Calculated properties

Task: estimate the r2SCAN meta-GGA result for an O atom (bonded to 1 In and 3 Zn; 3.32 Å from the defect) at an O vacancy holding one H (charge -1; as H on metal; the missing O was bonded to 2 In and 1 Zn; nearest metals In at 2.0 Å, In at 2.1 Å, Zn at 2.7 Å, Zn at 3.5 Å and In at 3.6 Å) in underdense amorphous InGaZnO4 of density 5.53 g/cm³ (remark: such values missed their lab check; a learned potential made the glass; it may ionize in a larger cell; metals trap two of the electrons, and in HSE06 such forms are almost never as stable as charge +1).
Answer: oxygen-17 quadrupolar coupling C_Q 2.12 MHz and electric field gradient asymmetry parameter 0.42